Task: estimate the r²SCAN+rVV10 result for Cd4(OH)S3Cl in P21/m, #11.
Answer: magnetic moment 0.0 μB per atom

Task: estimate the r2SCAN result for B1 CaSe (temperature: 300, carriers: holes, doping: 19).
Answer: ratio of the best axis's peak power factor with holes at 300 K by AMSET to the worst axis's at that doping 1.0, peak figure of merit with holes at 300 K for an assumed lattice 0.29, holes' deformation potential 1.4 eV and electronic permittivity, as AMSET was given it 5.1

Task: estimate the r2SCAN result for In2Al2C in P-3m1.
Answer: formation energy 0.1 eV per atom

Q: What does r²SCAN+rVV10 give for Mg4CrO4N in I4/mmm?
A: The formation energy is -2.6 eV per atom.

Task: estimate the r2SCAN result for ThSiS4 in I-42d, #122.
Answer: binding energy of a hydrogen-like donor 74.8 meV, orbital radius of a hydrogen-like donor 7.2 Å and static permittivity that screens a point charge 13.5

Q: What does r²SCAN+rVV10 give for the (102) facet of CrIn2SnAs4 in I-42m, #121?
A: The surface energy is 0.7 J/m².

Q: What does r2SCAN give for the (0001) facet of AuReN2 in P63/mmc, #194?
A: The surface energy is 1.6 J/m².

Q: What does r2SCAN give for Ca15Rh(O2)16 in I4/mmm, #139?
A: The density is 3.50 g/cm³, the energy above competing phases is 173 meV/atom and the cohesive energy is 4.58 eV/atom.

Task: estimate the the study of adsorption in HSE06+D4 (starting from r²SCAN's structures) result for the (11-20) surface of Sr4RuO6 in R-3c (slab: large).
Answer: adsorption energy of H by HSE06+D4 -0.73 eV

Task: estimate the r²SCAN+rVV10 result for AgTaF6 in Ia-3.
Answer: formation energy -3.0 eV per atom

Task: estimate the r2SCAN result for Sr3WO6 in R-3.
Answer: electronic permittivity by r2SCAN 3.62

Q: What does r²SCAN+rVV10 give for Cs2AgLaCl6 in Fm-3m?
A: The magnetic moment is 0.0 μB per atom.

Task: estimate the r2SCAN result for La3MgGa3Ge2O14 in P321, #150.
Answer: magnetic moment 0.0 μB per atom

Task: estimate the HSE06 result for Li7BiSe2 in Ibam, #72.
Answer: calculated least direct gap 1.97 eV and calculated band gap with spin-orbit coupling 1.43 eV

Q: What does r2SCAN give for Nb2Mo2Al in R-3m, #166?
A: The magnetic moment is 0.0 μB per atom.

Task: estimate the r²SCAN+rVV10 result for ordered MgSe0.5S0.5 in P-6m2, #187.
Answer: shear modulus 43 GPa and Young's modulus 109 GPa